{"compound": "O vacancy plus added SH near the interface between amorphous Al2O3 and the amorphous InGaZnO4 beneath it", "system": "a-InGaZnO4 side of interface 1, d = 0.2 Å", "method": "DFT (r2SCAN)", "remark": "one site in one model; the passivant doesn't stay bonded at the defect; this method missed its lab check", "O-H bond length (charge state +5) [Å]": 0.997, "harmonic O-H stretch wavenumber (charge state +5) [cm-1]": 3078, "anharmonic O-H stretch wavenumber (charge state +5) [cm-1]": 2690, "harmonic O-D stretch wavenumber (charge state +5) [cm-1]": 2240, "anharmonic O-D stretch wavenumber (charge state +5) [cm-1]": 2040}